First-principles data

Calculations on Ga4TeSe2S in P3m1 with SevenNet-l3i5+D3(BJ) (machine-learned potential) yield a G_Hill of 10.92 GPa, a Hill-averaged Young's modulus of 29.06 GPa, an elastic stiffness coefficient c11 of 62.41 GPa, an elastic stiffness coefficient c12 of 27.39 GPa, an elastic stiffness coefficient c13 of 13.88 GPa and an elastic stiffness coefficient c33 of 37.11 GPa.